Simulation summary

compound; symmetry; system; theory; remark; result
silylation channel of the gas-phase BBr3 + Si2Cl6 reaction leading to BBr2SiCl3 + SiBrCl3; -; -; transition-state theory with Eckart tunneling on ωB97M-V//ωB97X-D3(BJ); not checked against measurements; "log10 of the bimolecular rate constant in cm³/(molecule·s) at 100 °C (high-pressure limit) -49.1; log10 of the bimolecular rate constant in cm³/(molecule·s) at 200 °C (high-pressure limit) -42.1; log10 of the bimolecular rate constant in cm³/(molecule·s) at 300 °C (high-pressure limit) -37.5; log10 of the bimolecular rate constant in cm³/(molecule·s) at 400 °C (high-pressure limit) -34.2"
HfC; Fm-3m; In on Hf's site, rich limits set by the pure elements or spontaneous vacancies, ignoring other compounds; optB86b-vdW on r²SCAN geometries; not checked against measurements; "heat of solution of bulk indium at the Hf-rich limit 5.67 eV; heat of solution of bulk indium at the C-rich limit 4.25 eV"
wurtzite ZnO; P63mc; Na on Zn's site next to Na on Zn's site, charge -1, spin 1/2, about Cs symmetry, nucleus: Na with 4 O at 2.14 to 2.27 Å, part of the defect, 2.27 Å from the atom with the most spin; HSE06; the isotropic part lacks core polarization; "smallest-magnitude principal value of the ²³Na hyperfine tensor 3.58 MHz; principal component of the sodium-23 hyperfine interaction with the second-largest magnitude -8.79 MHz; A(²³Na) principal component of largest magnitude -8.85 MHz"
4H-SiC; -; Zn_Si, hexagonal Si site, net spin 2 μB at charge 0 and 1 μB at charge -1, metastable configuration at charges 0 and -1; HISS; "the spin is unsure; such barriers missed their lab check, and real ones can be far lower"; nonradiative hole capture barrier in the Marcus approximation, charge state -1 before capture 0.15 eV
TaI5 on Al3Ta(110) with Al termination and an I precoverage of 5.7 per nm²; -; lateral cell area: 1.4 nm²; r²SCAN+rVV10//rev-vdW-DF2; the same calculation in rev-vdW-DF2 missed its lab check on clean surfaces; chemisorption or physisorption energy (negative if bound) -0.75 eV
GaN(10-10), with one F on each top Ga and one H on each top N; -; "Mo atom (in Cl2MoO2; bonded to 2 O and 2 Cl, and to 2 F of the surface) of reacted MoO2Cl2 (turned into Cl2FMoO2 (with F from the slab, on F and Ga)), coverage 1.01 × 10¹⁴ cm⁻²"; r²SCAN on r²SCAN+rVV10 geometries; other products may be lower; Mo Bader charge (ground state) 2.67 e
a-InGaO (In:Ga = 3:1); -; O atom (bonded to 3 In and 1 Ga at 2.04 to 2.22 Å), melt-quench model no. 5, without defects; r²SCAN with semicore states; "such values missed their lab check; a learned potential made the glass"; ¹⁷O C_Q 2.67 MHz
cell of 16 CaO formula units in the NaCl structure with 4 Ba substituting for Ca; -; single SQS, zero stress, space group P1, pseudocubic axes with a ≤ b ≤ c; LDA; the same calculation in PBEsol on the r2SCAN+rVV10 structure missed its lab check; "high-frequency dielectric constant along a 4.20; high-frequency dielectric constant along b 4.07; ε∞ along c 4.07"
one Sr atom on suspended single-layer 1T-HfS2 with a closest-spaced pair of V_S, one per face; -; at the site where it adsorbs; r²SCAN+rVV10; this method missed its lab check; out-of-plane distance from the centre plane of the sheet 2.90 Å
2H-MoS2; -; Se_S–Se_S pair, 2H polytype, at the measured lattice, charge 0, atom: Se with 3 Mo at 2.51 Å and 6 S at 3.19 Å, part of the defect; HSE06 ΔSCF on r²SCAN geometries; such values missed their lab check, which had only other elements; Se 3d binding energy minus that of selenium substituting for sulfur in charge state 0 -0.02 eV
a-InGaO (In:Ga = 1:5); -; "O atom (neighbours Ga at 1.81 Å (which has 4 O), Ga at 2.01 Å (6 O), In at 2.22 Å (3 O); 3.68 Å from the defect) at an O vacancy holding one H (charge -1; as H on metal; the missing O was bonded to 1 In and 2 Ga; nearest metals Ga at 1.6 Å, Ga at 2.0 Å, In at 2.2 Å, Ga at 3.3 Å and Ga at 3.3 Å)"; LAK on r²SCAN geometries; "such values missed their lab check; a learned potential made the glass; metals trap two of the electrons, and in HSE06 such forms are almost never as stable as charge +1; the sign means little, as η is near 1"; "¹⁷O C_Q -4.76 MHz; electric field gradient asymmetry parameter 0.86"
additional C atom in a-Ta4N; -; over-barrier hopping only, averaged over simulation cells; r²SCAN + harmonic transition-state theory; "not checked against measurements; a cell of the glass isn't fully settled; the settled glass's own saddles weren't calculated, which makes the barrier unsure; a most stable site has a host atom moved to another place, and a lower one may have been missed; the glass itself settled at a site, which makes this unsure; for H in metallic glasses such barriers are mostly above the measured ones; a learned potential made the glass; may be off by several orders of magnitude"; "log10 of the diffusion coefficient in m²/s at 25 °C -48.8; log10 of the diffusion coefficient in m²/s at 100 °C -40.3; log10 of the diffusion coefficient in m²/s at 400 °C -25.2"
alpha-GeSe; Pnma; Pd on Ge's site; r²SCAN+rVV10; the spin is unsure; "unpaired electron count at charge 0 0.0; unpaired electron count at charge -1 1; unpaired electron count at charge -2 0.0; local magnetic moment on the Pd atom in charge state -1, within its PAW sphere 0.35 μB"
low-cristobalite SiO2(101) with 4.9 single silanol groups per square nanometre; -; "reaction O-V(C5H5)* + H2O → O-V(OH)* + CpH (co-reactant's ligand exchange; following O-H* + VCp2 → O-V(C5H5)* + CpH; the grafted V is bonded to one O and one OH of the surface), lateral cell area of 1.63 nm²"; r²SCAN+rVV10; "this method missed its lab check on barriers; a lower path may exist"; "barrier height referenced to the adsorbed state 1.14 eV; relative energy of the transition state (zero = separated reactants) 0.17 eV; ΔE‡_rev (referenced to an intermediate) 0.90 eV; energetic span δE, max(Ej − Ei) with state j after state i, desorption included 1.93 eV"
a-GaZnO (Ga:Zn = 1:2); -; "O atom (bonded to 1 Ga and 2 Zn; 2.82 Å from the defect) at an O vacancy holding one H (charge -1; as H on metal; the missing O was bonded to 3 Ga; nearest metals Ga at 1.5 Å, Ga at 1.9 Å, Ga at 2.0 Å, Zn at 2.5 Å and Zn at 3.4 Å)"; r2SCAN; "such values missed their lab check; a learned potential made the glass; it may ionize in a larger cell; metals trap two of the electrons, and in HSE06 such forms are almost never as stable as charge +1"; "¹⁷O C_Q 4.16 MHz; electric field gradient asymmetry parameter 0.37"
2H-WS2; P63/mmc; Ta on W's site next to interstitial H, 2H polytype, at the measured lattice, charge 0, C2v symmetry, local vibrational mode: the 4th highest of 4, mostly of atoms other than the defect's H, in a phonon gap; r2SCAN; its lab check passed, but had no case like this; harmonic wavenumber 204 1/cm
RuO* -> Ru* + O* on RuAl(110) terminated by both Al and Ru; -; -; harmonic transition-state theory on r²SCAN+rVV10//rev-vdW-DF2; "the same calculation in rev-vdW-DF2 missed its lab check on barriers; the slab's lower magnetic state isn't used"; "log10 of the forward rate coefficient in s⁻¹ at 200 °C 10.1; log10 of the forward rate coefficient in s⁻¹ at 300 °C 10.4; log10 of the forward rate coefficient in s⁻¹ at 400 °C 10.7; log10 of the reverse rate constant in s⁻¹ at 300 °C, per site at unit coverages 5.1"
C; Fd-3m; N on C's site next to a vacancy of C, net spin 1 μB at charge 0 and 2 μB at charge -1; HISS; "may be a broken-symmetry spin state; such values missed their lab check"; "emission linewidth at 0 K for electron capture by the 0 charge state 0.23 eV; emission linewidth at 0 K for hole capture by the -1 charge state 0.25 eV"
pristine Mo(110); -; C atom (bonded to H and 2 C, and to 2 Mo of the surface) of intact adsorbed Mo(C6H6)2, coverage 0.89 × 10¹⁴ cm⁻²; PBEsol ΔSCF on r²SCAN+rVV10 geometries; "not checked against measurements; partly dissociated, with a bond stretched by over 18%"; core-level C 1s binding-energy shift (relative to C bonded to H, 2 C and Mo in gaseous Mo(C6H6)2, after adding the adsorbate-free surface's work function) -0.66 eV
aqueous cleavage of the Si-Si bond of Si(OH)3-SiH2CH3 (a cluster model of carbon-doped silicon) by F⁻; -; 3 extra explicit H2O, [etchant] = 1 M, associative pathway; r²SCAN-D4/SMD//B3LYP-D4; this method missed its lab check; "Gibbs free energy of the reactant complex relative to the separated reactants at 25 °C 7.8 kJ/mol; Gibbs free energy of the first transition state (Si-F bond formation) relative to the separated reactants at 25 °C 39.6 kJ/mol; G_rel of the 1st intermediate (adduct, T = 25 °C, referenced to separated reactants) 31.4 kJ/mol; free energy of the second transition state (Si–Si bond breaking) with respect to the isolated reactants at 25 °C 72.6 kJ/mol; Gibbs free energy of the second intermediate (bond cleaved, new group on the central atom) relative to the separated reactants at 25 °C 38.1 kJ/mol; ΔG of the product complex vs. separated reactants (25 °C) -90.3 kJ/mol"
Sb_4/ZrN(100) (clean surface); -; unreacted with the surface; r²SCAN+rVV10; "this method missed its lab check; the program warned about an electronic state"; flat-lying to heaped or upright conversion energy 0.76 eV
a-InGaZnO4 (6.9 OH/nm²); -; loss peak (mostly the bend of OH bonded to Ga and In) in the infrared difference spectrum (after less before, reacting groups only, field normal to the surface, 20 cm-1 line width) of the step O-AlCl2* + H2O → O-AlCl(OH)* + HCl (earlier: AlCl3 monomer binds at O-H and loses Cl as HCl), A_cell = 1.2 nm²; r²SCAN+rVV10; "not checked against measurements; one small patch, and a learned potential made the glass; noisy force constants; the product may have lower forms"; IR int. loss (normalized per cell, height-matched single line) 5.6 km/mol
β-Si3N4; P63/m; Al on Si's site next to Al on Si's site, in its lowest form at each charge; HSE06; "the pair may not be bound; its two charges lie on unlike sites or axes; not checked against measurements"; "(1-/2-) level relative to the valence band maximum 1.59 eV; pressure dependence of the (-1/-2) level above EV, d(ET − EV)/dP 0 meV/GPa; ∂(E_CBM − ε(-1/-2))/∂P 13 meV/GPa"
one Ta adatom on freestanding monolayer h-BN with a single V_B, in-plane lattice expanded by 2% biaxially; -; -; rev-vdW-DF2 on r²SCAN+rVV10 geometries; the same calculation in r2SCAN+rVV10 missed its lab check; "−ΔE_ads at the most stable site, relative to the free atom 11.83 eV; ETS − E_free atom for penetration through the sheet -11.28 eV; energy at the most stable site relative to an adatom on the pristine sheet -11.03 eV; transition-state energy of through-layer migration, adatom on the pristine layer as reference -10.48 eV"
a-In2O3 with interstitial O; -; at a site where it rests at charge 0 as a peroxide ion, with O bonded to In at 2.20 Å, In at 2.49 Å, In at 2.58 Å, In at 2.65 Å, and O bonded to In at 2.21 Å, In at 2.27 Å, In at 2.31 Å, Fermi level at the conduction band minimum, against ½O2; DD-PBE0; "a learned potential made the glass; not checked against measurements, and a related check on crystals missed; a single hole may be bound too weakly; one site in one model; a lower form of another sort isn't counted"; formation energy in charge state -1 0.72 eV
amorphous multicomponent oxide with In, Ga and Zn cations in a mole ratio of 4:1:1; -; "In atom (bonded to 5 O; 2.64 Å from the defect) at an O vacancy holding two H (charge +2; as one H on metal and a hydroxyl; the missing O was bonded to 3 In; nearest metals In at 2.1 Å, In at 2.1 Å, In at 2.2 Å, In at 3.0 Å and In at 3.5 Å)"; r2SCAN; "not checked against measurements; a learned potential made the glass; the structure isn't a minimum in HSE06; without the cell's charged background, about 0.2 eV higher per unit of positive charge; with the core hole its sign may differ"; "In 1s BE shift (initial state only) vs. mean In BE of the defect-free film 0.39 eV; In 1s BE shift (initial state only, same atom, defective minus pristine) 0.19 eV"
RuTi; Pm-3m; O_i, lowest-energy site, O coordinated by 2 Ru and 4 Ti; r2SCAN; -; "net Bader charge of oxygen -1.28 e; volume of the O atom's Bader basin 8.2 Å3"
a shorted capacitor of wurtzite Al0.67Sc0.33N (0001) between Ti-ended TiN(111) electrodes; -; 8 cation planes thick, ordered alloy with zigzag chains of the rarer cation, rock-salt TiN strained to fit the film, abrupt single-domain model, with Pt in place of the metal of the electrode's first plane at its top interface, polarized away from the top interface; r²SCAN+rVV10; "not checked against measurements; the electrode is strained by up to 5.6%; an electrode reconstructed"; out-of-plane polarization at the film center normalized to the bulk value 101 %
single Ti adatom at an A step (with a square microfacet) of Re(0001); -; -; PBEsol; -; relative energy of the lower-edge step site (terrace = 0) -1.054 eV
a-InZnO (In:Zn = 5:1); -; O atom (neighbours In at 2.16 Å (which has 6 O), In at 2.16 Å (6 O), In at 2.18 Å (6 O)), pristine, quenched model 5, 1 eV broadening, energies calibrated against the measured ZnO peak; r²SCAN with half a core hole; "not checked against measurements; a learned potential made the glass"; "X-ray absorption cross-section σ at O K-edge peak 1 of 3 0.96 Mb; absolute height of the 2nd of 3 peaks in the oxygen K-edge absorption spectrum 0.88 Mb; O K-edge XANES intensity at the top of peak 3 of 3 (as a cross section) 0.42 Mb"
amorphous phase of Y2O3; -; reaction Y-O + HCl → Y-Cl + H-O of one molecule with one Y-O bond, one scissile bond of 2.19 Å selected for a low-lying transition state, with 6 O around the target Y and 3 Y around the leaving O, whose other bonds are at 113° and 124° to it; r²SCAN+rVV10; "this method missed its lab check on reaction energies; a learned potential made the glass; other bonds change too; the search is unsure in glasses with a metal; the molecule falls apart with no barrier; the attacked bond doesn't fully break"; "reaction free energy (25 °C, 1 bar of each gas) -0.62 eV; reaction free energy (400 °C, 1 bar of each gas) -0.02 eV; reaction free energy (900 °C, 1 bar of each gas) 0.75 eV"
gas-phase dissociation Co(CO)2(NO)(SMe2) → Co(CO)2(SMe2) + NO; -; -; ωB97M-V//ωB97X-D3(BJ); "not checked against measurements; spin-contaminated"; bond cleavage energy at 0 K 1.69 eV